DFT results

formula & symmetry & method & average distance from Nb to its 12 nearest neighbors [Å] \\
\hline
Ta3NbIr8 & P1 & r2SCAN & 2.809 \\